Simulation summary

| compound | system | method | remark | atomic s spin population ρ_s in the PAW sphere [electrons] | atomic p spin population (PAW sphere) [electrons] |
|---|---|---|---|---|---|
| amorphous InGaZnO4 | O atom (neighbours Ga at 1.81 Å (which has 4 O), In at 2.16 Å (6 O), In at 2.26 Å (6 O); 3.22 Å from the defect) at an O vacancy with one H 3.5 Å away (charge 0; as H on metal; the missing O was bonded to 1 In, 1 Ga and 2 Zn; the metals nearest to the vacant site are Zn at 1.6 Å, Ga at 2.1 Å, Zn at 2.2 Å, Zn at 2.2 Å and Zn at 3.6 Å) | r2SCAN | a learned potential made the glass; this form is never the stable one in HSE06 | 0.002 | 0.054 |